Computed values

Crystal  System  Method  ¹⁴N nuclear quadrupole coupling constant [MHz]  Quadrupole asymmetry parameter  Local spin population from Voronoi analysis [electrons]  Atomic s spin population ρ$_s$ (PAW sphere) [electrons]  Spin-up minus spin-down p occupation in the atom's PAW sphere [electrons]
2H-aluminium nitride  Ca-Zr pair (CaAl–ZrAl), charge -1, spin 1/2, about Cs symmetry, nucleus: N with 4 Al at 1.92 to 1.95 Å and 1 Zr at 2.73 Å, 2.73 Å from the atom with the most spin  HSE06  0.59  0.49  0.028  0.001  0.003